Calculations on CuPSe₂ (R3m) with SevenNet-0 (machine-learned potential) yield a C11 of 40.58 GPa, a C12 of 71.36 GPa, a C13 of 38.42 GPa, a C33 of 51.19 GPa and a C44 of -14.00 GPa.
Calculations on GaBAl2N4 (P3m1) with SevenNet-0 (machine-learned potential) yield a C11 of 197.1 GPa, a C12 of 282.1 GPa, a C13 of 115.3 GPa, a C33 of 452.8 GPa and a C44 of 75.79 GPa.
With PET-OMat-S (machine-learned potential), we obtain for Al₃CuCo (I4mm) a C11 of 173.8 GPa, a C12 of 80.73 GPa, a C13 of 100.5 GPa, a C33 of 125.0 GPa and a C44 of -19.32 GPa.
Calculations on Al₂Mo (I4/mmm) with vdW-DF-C09 (remark: doubtful: the cell is unstable against strain in DFT) yield a C11 of 112.5 GPa, a C12 of 206.2 GPa, a C13 of 112.5 GPa, a C33 of 210.4 GPa and a C44 of 84.35 GPa.
Calculations on NbTaN₂ (P4/mmm) with MACE-MPA-0 (machine-learned potential) yield a C11 of 400.6 GPa, a C12 of 403.4 GPa, a C13 of 206.5 GPa, a C33 of 583.8 GPa and a C44 of -10.77 GPa.
With EAM (force field), we obtain for ω-Ta (P6/mmm) a C11 of 260.9 GPa, a C12 of 162.9 GPa, a C13 of 82.39 GPa, a C33 of 373.7 GPa and a C44 of -20.34 GPa.
With PBEsol, we obtain for AlIn₂N₂As (P3m1) (remark: doubtful: the cell is unstable against strain in DFT) a C11 of 156.9 GPa, a C12 of 69.33 GPa, a C13 of 25.83 GPa, a C33 of 109.4 GPa and a C44 of -28.28 GPa.
Calculations on SnSrN₂ (P4/nmm) (constrained to the SrTiN₂ lattice) with MACE-MPA-0 (machine-learned potential) yield a C11 of 179.8 GPa, a C12 of 237.3 GPa, a C13 of 122.9 GPa, a C33 of 314.1 GPa and a C44 of 41.79 GPa.
With SevenNet-0 (machine-learned potential), we obtain for diamond-structure Pb a C11 of 15.74 GPa, a C12 of 11.71 GPa and a C44 of -3.27 GPa.
Calculations on Sn₃SSeTe (P3m1) (constrained to the Pb₃SSeTe lattice) with PBEsol yield a C11 of 66.54 GPa, a C12 of 18.45 GPa, a C13 of 15.98 GPa, a C33 of 28.38 GPa and a C44 of -33.35 GPa.
Experiment gives Fe (Im-3m) a C11 of 237 GPa (α, single crystal), a C12 of 135 GPa (bcc) and a C44 of 114 GPa (single crystal, 300 K). Calculations on bcc Fe (Im-3m) with PBE yield a C11 of 268.5 GPa, a C12 of 143.9 GPa and a C44 of 97.11 GPa.
With PET-OMAD-S (machine-learned potential), we obtain for LiMgCl2 (P4/mmm) (at 10 GPa) a C11 of 157.0 GPa, a C12 of 55.46 GPa, a C13 of 9.93 GPa, a C33 of 137.1 GPa and a C44 of -4.63 GPa.
With PET-OMat-S (machine-learned potential), we obtain for Ba2ZrTiS6 (P-3m1) a C11 of 71.15 GPa, a C12 of 26.77 GPa, a C13 of 9.42 GPa, a C33 of 82.58 GPa and a C44 of -2.62 GPa.
Calculations on CrFeCu4Ge2 (R-3m) with PET-OMat-S (machine-learned potential) yield a C11 of 165.5 GPa, a C12 of 105.8 GPa, a C13 of 77.33 GPa, a C33 of 186.2 GPa and a C44 of 6.83 GPa.
With SevenNet-l3i5 (machine-learned potential), we obtain for Ni₂CoSi (Fm-3m) (remark: doubtful: the cell is unstable against strain in DFT) a C11 of 168.4 GPa, a C12 of 172.6 GPa and a C44 of 96.58 GPa.
Calculations on Ga₃GdB₃ (R3m) with MACE-MPA-0 (machine-learned potential) yield a C11 of 79.17 GPa, a C12 of 91.78 GPa, a C13 of 47.27 GPa, a C33 of 92.28 GPa and a C44 of -4.90 GPa.
With PET-MAD-S 1.6 (machine-learned potential), we obtain for InAg₄Ge (P-6m2) a C11 of 94.58 GPa, a C12 of 92.89 GPa, a C13 of 49.23 GPa, a C33 of 139.0 GPa and a C44 of -0.64 GPa.
With PET-OMat-S (machine-learned potential), we obtain for Ga₃Au (Pm-3n) a C11 of 57.56 GPa, a C12 of 53.00 GPa and a C44 of -18.92 GPa.
Calculations on C (R-3m) (R-3m starting geometry (form 1)) with rev-vdW-DF2 (remark: doubtful: the cell is unstable against strain in DFT) yield a C11 of 1026 GPa, a C12 of 184.9 GPa, a C13 of -4.71 GPa, a C33 of 37.89 GPa and a C44 of -33.27 GPa.
With PBE, we obtain for zinc-blende PbTe a C11 of 26.79 GPa, a C12 of 23.43 GPa and a C44 of -4.47 GPa.
Calculations on Na3NbS4 (I-43m) with PET-OMat-S (machine-learned potential) yield a C11 of 40.72 GPa, a C12 of 12.40 GPa and a C44 of -7.86 GPa.
With MACE-MPA-0 (machine-learned potential), we obtain for ScLaO₃ (P3m1) (remark: doubtful: the cell is unstable against strain in DFT) a C11 of 152.1 GPa, a C12 of 132.8 GPa, a C13 of 62.00 GPa, a C33 of 117.5 GPa and a C44 of 45.19 GPa.
Calculations on CeTi2Si2Sb (P4mm) with MACE-MPA-0 (machine-learned potential) yield a C11 of 104.5 GPa, a C12 of 67.59 GPa, a C13 of 34.15 GPa, a C33 of 79.22 GPa and a C44 of -22.32 GPa.
Calculations on Pd₃Si₂ (P-6m2) with PBEsol (remark: doubtful: the cell is unstable against strain in DFT) yield a C11 of 208.4 GPa, a C12 of 187.7 GPa, a C13 of 151.4 GPa, a C33 of 191.7 GPa and a C44 of -83.40 GPa.
Calculations on PbNbC₂ (P-3m1) with PET-OMAD-S (machine-learned potential) yield a C11 of 186.9 GPa, a C12 of 118.5 GPa, a C13 of 17.50 GPa, a C33 of 271.1 GPa and a C44 of -41.57 GPa.
With PBEsol, we obtain for AgMo₃ (Pm-3m) a C11 of 303.9 GPa, a C12 of 214.8 GPa, a C44 of 162.1 GPa, a polycrystalline Poisson's ratio ν (Hill average) of 0.325, an aggregate compressional wave velocity V_P of 5.917 km/s and a transverse wave speed c_T in a polycrystalline solid of 3.014 km/s.
With PET-MAD-S 1.6 (machine-learned potential), we obtain for PbCdSTe (P3m1) a C11 of 55.52 GPa, a C12 of 26.80 GPa, a C13 of 17.59 GPa, a C33 of 45.22 GPa and a C44 of -24.26 GPa.
Calculations on ZrSi₃C₄ (R3m) with PBEsol (remark: doubtful: the cell is unstable against strain in DFT) yield a C11 of 319.9 GPa, a C12 of 153.6 GPa, a C13 of 78.63 GPa, a C33 of 454.1 GPa and a C44 of -341.6 GPa.
Calculations on CuBa₂Se₃ (P-6) with SevenNet-0 (machine-learned potential) yield a C11 of 31.12 GPa, a C12 of 39.33 GPa, a C13 of 15.81 GPa, a C33 of 54.04 GPa and a C44 of 6.92 GPa.
Calculations on ZrSi₅C₆ (P3m1) with PET-OMat-S (machine-learned potential) yield a C11 of 392.9 GPa, a C12 of 91.28 GPa, a C13 of 60.78 GPa, a C33 of 449.6 GPa and a C44 of -81.10 GPa.
Calculations on GaAu₃ (Pm-3m) with PET-OMAD-S (machine-learned potential) yield a C11 of 138.7 GPa, a C12 of 143.8 GPa and a C44 of -3.76 GPa.
With SevenNet-0 (machine-learned potential), we obtain for Y2LuScO6 (P3m1) a C11 of 236.7 GPa, a C12 of 168.2 GPa, a C13 of 108.4 GPa, a C33 of 176.2 GPa and a C44 of 69.20 GPa.